At the optB88-vdW//r2SCAN+rVV10 level, the reaction RuCpEt(CO)2 → Ru(C5H5)(CO)2* + Et* (RuCpEt(CO)2 = dicarbonyl(cyclopentadienyl)(ethyl)ruthenium) on bare platinum(111) (A = 1.07 nm² per cell) (remark: r2SCAN+rVV10 missed its lab check on barriers; a lower path may exist; its electronic state is in doubt) shows an activation barrier relative to the adsorbed state of 1.00 eV and an energy of the transition state with respect to the separated reactants of -1.18 eV. At the r2SCAN+rVV10 level, the reaction O-[C4H12NSi]* + Ru(EtCp)(NC4H4) → O-Ru(NC4H4)* + [C4H12NSi]EtCp (Ru(EtCp)(NC4H4) = (ethylcyclopentadienyl)(pyrrolyl)ruthenium) at a full inhibitor layer of bis(dimethylamino)dimethylsilane (bound by SiMe2(NMe2)2 + H* → SiC4H12N* + C2H7N; 2.1 per nm²) on amorphous SiO2 film surface with an areal OH density of 4.1/nm² (A = 1.45 nm² per cell) (remark: not checked against measurements; one patch of a glass that a learned potential made; the slab has a lower form) shows a reaction energy from the separated reactants to the adsorbed products of 2.58 eV and a reaction energy including product desorption, relative to the separated reactants of 3.61 eV. According to PBE0-D3(BJ)//ωB97X-D3(BJ), the gas-phase dissociative electron attachment e⁻ + HfHCl → HfCl + H⁻ (remark: not checked against measurements) has an Eth (thermochemical, 0 K) of 2.28 eV. According to CCSD(T)//ωB97X-D3(BJ), the BH⁺ + NH3 + 2e⁻ channel in electron ionization of gas-phase BH(NH3) (remark: not checked against measurements; a ground state's spin is unsure; spin-contaminated) has an Eth (thermochemical, 0 K) of 10.31 eV. At the DFT (PBEsol) level, polar orthorhombic (Pca2_1) Hf0.5Zr0.5O2, Sn on 6.25% of cation sites, uncompensated O vacancies on 1.56% of O sites (stress-free cell, one SQS of composition Hf15Zr15Sn2O63, uniform +P to -P reversal, polar ↔ spacer layers) (remark: not checked against measurements) shows a ΔE between final and initial polarization states, E_final − E_initial, with dopants kept on their original sites of 18.6 meV per formula unit and a c-axis spontaneous polarization, half the polarization change on switching of 50.7 μC cm⁻². According to DD-RSH-CAM, Br incorporated on the O sublattice in ordered Hf0.5Zr0.5O2 [P-1, no. 2] (ordered alloy, 2i site coordinated by 1 Hf, 2 Zr and 1 O, mean distance 2.20 Å) (remark: a lower state may be missing; this method missed its lab check on levels) has a FWHM at 300 K of the luminescence from hole capture by a centre of charge 0 of 0.62 eV. At the ωB97M(2)//PBE0-D3(BJ) level, the gas-phase reaction SnH3(NCO) → SnH3 + NCO (remark: not checked against measurements) shows a bond dissociation enthalpy (BDE) at 298 K of 385.8 kJ mol⁻¹. At the r2SCAN on r2SCAN+rVV10 geometries level, a Nb atom (bonded to 5 Cl, and to O of the surface) of intact adsorbed NbCl5 on am-Al2O3 with a surface OH concentration of 7.2 per nm² (adsorbed at an areal density of 0.90/nm²) (remark: one small patch, and a learned potential made the glass; the surface is metastable, as it has a lower form; less sure, as electrons probably drifted into a level that the hole pulls down) shows a Bader charge of Nb with the core hole (hole charge included) of 2.20 e and a Bader electrons gained by the adsorbate upon core-hole creation (overestimates the charge transfer) of 0.30. At the PBEsol on r2SCAN+rVV10 geometries level, a free-standing (101) film of 8 cation layers cut from polar orthorhombic (Pca21) ZrO2 (polar axis c, 1×2 cell, with 1 × (OH⁻ added on the positive face and H⁺ added on the negative face) per 74 Å² cell) (remark: not checked against measurements; includes the effect of the field from its faces' net charge) shows a surface excess energy per unit area relative to the parent crystal and gaseous H2O at 0 K, averaged over both sides of 1.423 J m⁻², a formation energy relative to monoclinic P21/c bulk and gas-phase H2O at 0 K of 464.0 meV per cation and an E_ads per charge pair put on the faces of the bare film by taking up H2O (negative if favourable) of -3.340 eV. According to DFT (PBEsol), Ni on Al's site paired with one Al vacancy in Ni5Al3 [Cmmm] (with the a axis shorter than b) (remark: the same calculation in r2SCAN missed its lab check on diffusion in compounds; a lower path may exist; a lower form of the defect may exist) has an energy barrier for migration in the a direction, Em of 2.09 eV, a Qa (E_f + Em), stoichiometric crystal at 300 °C of 4.07 eV, a migration barrier along b of 2.05 eV and a b-axis diffusion activation energy, E_f + Em, stoichiometric crystal at 300 °C of 4.04 eV. According to ωB97M-V/SMD//B3LYP-D4 with 12 explicit outer waters and a learned potential's vibrations, the aqueous conversion of [SbCl3(H2O)] (seesaw, singlet) to [SbCl3(H2O)2] (square pyramidal, singlet) (reaction balanced with liquid water) (remark: not checked against measurements; unsure by about 10 kJ/mol) has a ΔG° at 25 °C of 11.0 kJ mol⁻¹. According to r2SCAN-D4//ωB97X-D3(BJ), the gas-phase ion-pair formation e⁻ + InI2 → InI⁺ + I⁻ + e⁻ (remark: not checked against measurements) has an Eth (thermochemical, 0 K) of 6.90 eV.